r2SCAN+rVV10 run on isolated slab with 3 metal-atom layers built from bulk ferroelectric Pca21 HfO2 in the (011) orientation, c as the polar axis, unpassivated, surface polarity assigned as cleaved (remark: not checked against measurements; the film left that phase as it relaxed, and what it became depends on the search) finished: average bond length in cation layer 1 from the positive polar surface = 2.047 Å, average bond length in cation layer 2 from the positive polar surface = 2.092 Å, average bond length in cation layer 3 from the positive polar surface = 2.051 Å